r2SCAN gives TaWMo2As4 (space group Pmm2) (same cell size and shape as TaWMo2P4) a mean density of states in a window of roughly ±0.2 eV centred on EF of 0.427 states/eV per atom.
LDA predicts that aluminium monoxycarbide (space group P-4m2) (+2% isotropic strain within the (001) plane) has an atomic volume of 11.0 Å^3/atom.